barium aluminum oxide (Ba₃Al₂O₆) in I4/mmm / r²SCAN / absorption edge at α = 10 μm⁻¹ 5.032 eV / R(589 nm) 11.32 % / real refractive index (589 nm) 2.014 / k (589 nm) 0.000 / real refractive index (193 nm) 2.316 / k (193 nm) 0.366; vs measured: Ba3Al2O6 (Pa-3): refractive index 1.735 (at 589 nm)
Li2MgTiS4 in I-4 / r²SCAN / effective mass of electrons 2.81 m_0
GeSnO₂I₂ in P4mm, on the lattice of GeSnO2Br2 / r2SCAN+rVV10 / density of electronic states g(E) within roughly 0.2 eV on either side of the Fermi level 0.474 states/eV per atom
potassium ruthenium oxide (KRuO₃) in R3̄, +3% biaxial strain in the (0001) plane / PBEsol / average volume per atom 15 Å³/atom
LuInSn₂ intermetallic in P4/nmm, +1.5% shear strain between [110] and [001] / HSE06 / density of electronic states g(E) within roughly 0.2 eV on either side of the Fermi level 0.376 states/eV per atom / strain energy per atom 0.435 meV/atom / shearing stress 0.403 GPa
Rh6Pt in C2/m, +1.6% uniaxial strain along [010] / r2SCAN+rVV10 / density of electronic states g(E) within roughly 0.2 eV on either side of the Fermi level 1.337 states/eV per atom / strain energy per atom 3.429 meV/atom / axial stress under uniaxial loading (tensile positive) 4.932 GPa
Nb₅W₂ intermetallic in R3̄m / HSE06 / enthalpy of formation 0.0 eV/atom
iron selenide (Fe₂Se₃) in R3̄ / PBEsol / average volume per atom 16 Å³/atom